Computed values

wz-GaN:Sr,Ge with 12.5% Sr and 12.5% Ge as percentages of all cation sites (zero external stress, random alloy modelled by one Ga36Sr6Ge6N48 SQS) was studied in HSE06 on r2SCAN+rVV10 geometries (remark: this method missed its lab check), where its calculated band gap (counting any defect levels) equals 1.78 eV.
tetragonal (P42/nmc) Hf0.5Zr0.5O2 co-doped with Al on 3.12% and Gd on 3.12% of the cation sites, with compensating vacancies on 1.56% of the O sites (zero external stress, random alloy modelled by one Hf15Zr15AlGdO63 SQS) was studied in r2SCAN+rVV10 (remark: not checked against measurements; 4f levels left out), where its calculated band gap (counting any defect levels) equals 4.61 eV.
perovskite SrTiO3 with 4 Ba for Sr in 8 formula units (one quasi-random cell, (111) film at -2% biaxial strain, space group Cc) was studied in HSE06 on r2SCAN+rVV10 geometries (remark: not checked against measurements; for one orientation of the dopants), where its calculated band gap equals 3.46 eV.
wz-AlN:Li,V with 12.5% Li and 12.5% V as percentages of all cation sites (no applied stress, one quasirandom Al36Li6V6N48 supercell, lowest-energy route found for polarity inversion of 48 f.u., path unconstrained) was studied in HSE06 on r2SCAN+rVV10 geometries (remark: a structure wasn't relaxed in its final electronic state; a structure has almost no gap, so the k-mesh may be too coarse), where its calculated band gap (at the transition state) equals 0.91 eV.